First-principles data

Within HSE06 on r²SCAN geometries, an In atom (bonded to 5 O at 2.12 to 2.25 Å) in amorphous indium gallium zinc oxide with an atomic ratio of In:Ga:Zn = 2:1:2 (defect-free quenched configuration #2) (remark: such values missed their lab check, which had only other elements; a learned potential made the glass) is found to have a quadrupole coupling C_Q of ¹¹⁵In of -191 MHz. Within LAK on r²SCAN geometries, an In atom (bonded to 5 O; 2.68 Å from the defect) at interstitial H (charge -1; as a hydroxyl; nearest metals Zn at 2.6 Å, In at 2.7 Å, Ga at 2.7 Å, Zn at 2.8 Å and Ga at 2.9 Å) in amorphous InGaZnO4 of low density (4.75 g/cm³) (remark: such values missed their lab check, which had only other elements; a learned potential made the glass; metals trap two of the electrons, and in HSE06 such forms are almost never as stable as charge +1; includes a lasting rearrangement of the glass) is found to have a quadrupole coupling C_Q of ¹¹⁵In of 124 MHz. Within LAK on r²SCAN geometries, an In atom (bonded to 4 O and 1 H; to 5 O without the defect; 1.82 Å from the defect) at interstitial H (charge -1; as H on metal; nearest metals Zn at 1.7 Å, In at 1.8 Å, Zn at 3.0 Å, In at 3.2 Å and In at 3.3 Å) in amorphous In-Zn mixed oxide with a molar In-to-Zn ratio of 2:1 (remark: such values missed their lab check, which had only other elements; a learned potential made the glass; usually not the lowest form at this charge) is found to have a quadrupole coupling C_Q of ¹¹⁵In of 178 MHz. Within LAK on r²SCAN geometries, an In atom (bonded to 6 O at 2.09 to 2.27 Å) in amorphous In-Zn mixed oxide with a molar In-to-Zn ratio of 5:1 (defect-free quenched configuration #2) (remark: such values missed their lab check, which had only other elements; a learned potential made the glass) is found to have a quadrupole coupling C_Q of ¹¹⁵In of -151 MHz. Within r²SCAN with semicore states, an In atom (bonded to 5 O at 2.07 to 2.29 Å) in amorphous indium gallium zinc oxide with an atomic ratio of In:Ga:Zn = 2:1:1 (defect-free quenched configuration #5) (remark: such values missed their lab check, which had only other elements; a learned potential made the glass) is found to have a quadrupole coupling C_Q of ¹¹⁵In of -236 MHz. An In atom (bonded to 6 O at 2.13 to 2.50 Å) in amorphous In-Zn oxide (In:Zn = 1:1) (defect-free, quenched sample 1) was studied in LAK on r²SCAN geometries (remark: such values missed their lab check, which had only other elements; a learned potential made the glass), where its quadrupole coupling C_Q of ¹¹⁵In equals -129 MHz. An In atom (bonded to 5 O; 3.40 Å from the defect) at interstitial H (charge -1; as H on metal; nearest metals Ga at 1.6 Å, In at 2.2 Å, Zn at 2.5 Å, In at 3.4 Å and Ga at 3.5 Å) in amorphous indium gallium zinc oxide with an atomic ratio of In:Ga:Zn = 1:1:4 was studied in HSE06 on r²SCAN geometries (remark: such values missed their lab check, which had only other elements; a learned potential made the glass; usually not the lowest form at this charge; includes a lasting rearrangement of the glass), where its quadrupole coupling C_Q of ¹¹⁵In equals 240 MHz. Within r²SCAN with semicore states, an In atom (bonded to 6 O at 2.04 to 2.33 Å) in amorphous In-Ga-Zn oxide (In:Ga:Zn = 2:3:1) (defect-free, quenched sample 1) (remark: such values missed their lab check, which had only other elements; a learned potential made the glass; the sign means little, as η is near 1) is found to have a quadrupole coupling C_Q of ¹¹⁵In of -180 MHz.